When one NO molecule on free-standing pristine hexagonal bilayer SiO2 (at the transition state for passing through) is calculated with r2SCAN+rVV10, the Δr_O, mean in-plane displacement of the nearest O atoms away from the guest is 0.05 Å and the Δr_Si, mean in-plane displacement of the nearest Si atoms away from the guest is 0.02 Å. When an O atom (bonded to 3 Al at 1.77 to 1.88 Å; 4.1 Å from the defect's centre; 3.7 Å into the amorphous Al2O3 from the interface) at an O vacancy with added 2 F (charge 0; 2.4 Å into the amorphous Al2O3 from the interface) in a stack of amorphous Al2O3 film on amorphous InGaZnO4 is calculated with r2SCAN ΔSCF on HSE06 geometries (remark: atoms' shifts narrowly missed their lab check; one small model of the interface), the O 1s core-level shift with respect to the mean binding energy in the interior of a-Al2O3 without the defect is 0.52 eV. When CH3N(CH3)CH2CHNCH on Al-terminated NiAl(100) is calculated with optB88-vdW//rev-vdW-DF2 (remark: the same calculation in rev-vdW-DF2 missed its lab check), the ΔEf (vs. CH4(g), NH3(g), H2(g)) is 3.29 eV. We ran CCSD(T)//ωB97X-D3(BJ) on the exchange reaction Si(CH3)3(N(CH3)2) (g) + GeH4 (g) → SiH(CH3)2(N(CH3)2) (g) + GeH3CH3 (g) (remark: not checked against measurements) and found that its ΔHr(T = 298 K) is 17.2 kJ mol⁻¹. When the formation of [SiO(C6H5O)(OH)2]⁻ and H2O from [SiO(OH)3]⁻ and C6H6O in aqueous media (ligand, in any protonation state: phenolate) is calculated with ωB97M-V/SMD//B3LYP-D4 with 12 explicit outer waters plus a DLPNO-CCSD(T) correction found without them (remark: not checked against measurements, and ωB97M-V/SMD's mean absolute error on binding constants is 2.5 log units), the decadic logarithm of Keq at 25 °C is -1.3. When an O atom (of a hydroxyl; neighbours In at 2.17 Å (which has 6 O), In at 2.25 Å (6 O), In at 2.25 Å (5 O); H at 0.987 Å; 0.99 Å from the defect) at interstitial H (charge +1; as a hydroxyl; nearest metals In at 2.6 Å, In at 2.7 Å, In at 2.7 Å, In at 2.8 Å and In at 2.8 Å) in non-crystalline In-Zn oxide of metal composition In:Zn = 5:1 (spectral broadening 1 eV, measured ZnO peak used as the energy calibration standard) is calculated with LAK with a full core hole on r2SCAN geometries (remark: not checked against measurements; a learned potential made the glass), the oxygen K-edge photoabsorption cross section at peak 1 of 2 is 1.25 Mb and the oxygen K-edge photoabsorption cross section at peak 2 of 2 is 1.22 Mb. When a zero-bias junction of w-Al0.67Sc0.33N(0001) with Ti-terminated TiN(111) on both sides (8 cation planes thick, ordered alloy with zigzag chains of the rarer cation, rock-salt TiN strained to fit the film, abrupt single-domain model, polarized from bottom to top, with one added N atom in the layer of cation plane 4 from the bottom, one per 55 Å², neutral cell, planes counted from the interface that the polarization points away from) is calculated with r2SCAN+rVV10 (remark: not checked against measurements; the electrode is strained by up to 5.6%), the band shift ΔE in cation layer 1 (defective minus pristine, Fermi levels aligned) is 0.06 eV, the band shift ΔE in cation layer 2 (defective minus pristine, Fermi levels aligned) is 0.39 eV, the band shift ΔE in cation layer 3 (defective minus pristine, Fermi levels aligned) is 0.63 eV, the band shift ΔE in cation layer 4 (defective minus pristine, Fermi levels aligned) is 0.78 eV, the band shift ΔE in cation layer 5 (defective minus pristine, Fermi levels aligned) is 0.69 eV and the band shift ΔE in cation layer 6 (defective minus pristine, Fermi levels aligned) is 0.49 eV. When the reaction In-O + H2 → In-H + H-O of one molecule with one In-O bond in a-InGaZnO4 (at one 2.2 Å bond picked for a low transition state, with the attacked In bonded to 5 O, and the leaving O to 2 Zn and 2 In at angles of 103°, 104° and 105° to the bond, at the transition state) is calculated with r2SCAN+rVV10 (remark: a learned potential made the glass; other bonds change too; reducing the cations instead may be far more favourable), the atoms-in-molecules (AIM) charge on the In undergoing attack is 1.90 e, the Bader charge q(O) of the leaving atom is -1.23 e, the Bader charge on the attacking H atom of the molecule is -0.24 e and the Bader charge on the transferred H atom is 0.22 e. We ran optB86b-vdW on r2SCAN geometries on vacancy-mediated migration of indium in Ni2Al3 [No. 164] (In_Ni + V_Ni start, lowest-energy pair with In on the Al site, rich limits from the elemental phases or spontaneous vacancy formation, competing phases ignored) (remark: the same calculation in r2SCAN missed its lab check; an upper bound; diffusion in real samples may be far faster) and found that its Ni-rich activation energy for diffusion via equilibrium vacancies is 3.50 eV and its Al-rich activation energy for diffusion via equilibrium vacancies is 1.96 eV. When the reaction Co(iPr-amd)2* → Co(CH3CH(CH3)NC(CH2)NCH(CH3)CH3)(iPr-amd)* + H* on Si-terminated CoSi2(111) precovered with 4.0 I per nm² (1.49 nm² cell, iPr-amd: N,N'-diisopropylacetamidinate) is calculated with optB88-vdW//rev-vdW-DF2 (remark: the same calculation in rev-vdW-DF2 missed its lab check on clean surfaces' barriers; any barrier to entering the layer is left out), the transition-state level on the energy profile, with the gas-phase reactant as zero is -0.27 eV. We ran HSE06 on Re(Mg) in MgO [No. 225] (M_tot = 3 μ_B at q = +2, M_tot = 2 μ_B at q = +1) and found that its transition level ε(+/2+) measured from the VBM is 3.63 eV and its transition level ε(+/2+) measured down from the CBM is 2.91 eV. When Zr(Al) in ordered Ga0.25Al0.75P [No. 215] (atomically ordered alloy) is calculated with r²SCAN, the net atomic charge of Zr from Bader analysis, defect charge state +1 is 1.89 e. We ran r2SCAN on r2SCAN+rVV10 geometries on an O atom (in C7H12HfNO; bonded to H and Hf, and to Zr of the surface) of the adsorbed product of the step O-Hf(C5H5)(NMe2)2* + H2O → O-Hf(C5H5)(NMe2)(OH)* + HNMe2 (earlier: HfCp(NMe2)3 binds at O-H and loses NMe2 as HNMe2) on hydroxylated m-ZrO2(001) slab with 7.5 bridge-bonded OH per nm² of surface (areal coverage of 0.93 per square nanometer) (remark: the product may have lower forms) and found that its net Bader charge of the oxygen atom in the ground state is -1.28 e, its Bader charge of O with the core hole (hole charge included) is -0.87 e and its change in adsorbate Bader electron population from the ground state to the core-hole state (overestimates electron transfer) is 0.19. We ran LAK on r2SCAN geometries on an O atom (bonded to 4 Zn; 3.86 Å from the defect) at an O vacancy holding one H (charge -1; as H on metal; the missing O was bonded to 1 Ga and 3 Zn; nearest metals Zn at 1.5 Å, Ga at 1.7 Å, Zn at 2.0 Å, Zn at 2.3 Å and Ga at 3.4 Å) in amorphous In-Ga-Zn oxide (In:Ga:Zn = 1:3:6) (remark: such values missed their lab check; a learned potential made the glass; metals trap two of the electrons, and in HSE06 such forms are almost never as stable as charge +1) and found that its C_Q (e²qQ/h) of ¹⁷O is 4.08 MHz. We ran ωB97X-D3(BJ) on the gas-phase oxidative addition Ir(C2H4)Cp + CH4 → IrH(C2H4)(CH3)Cp and found that its interatomic distance of the former C–H bond in the product is 2.29 Å, its Mayer bond order between the formerly bonded C and H atoms in the product is 0.04, its length of the newly formed Ir–C bond in the product is 2.09 Å, its Mayer bond index for the Ir-C bond formed in the product is 0.92, its length of the newly formed Ir–H bond in the product is 1.57 Å and its Mayer bond index for the Ir-H bond formed in the product is 0.85. When W(Ti) in rutile (TiO2) (M_tot = 1 μ_B at q = +1, M_tot = 2 μ_B at q = 0) is calculated with HSE06 (remark: depends on the cell's size; such values missed their lab check), the energy released on relaxing charge state +1 from the equilibrium geometry of charge state 0 to its own is 0.94 eV, the mean number of phonons emitted (Huang–Rhys factor) on relaxing in charge state +1 from the charge 0 geometry is 19, the energy of the effective phonon mode at charge +1, 1D configuration coordinate for the +1/0 transition is 41 meV and the energy of the effective phonon mode at charge 0, 1D configuration coordinate for the +1/0 transition is 38 meV.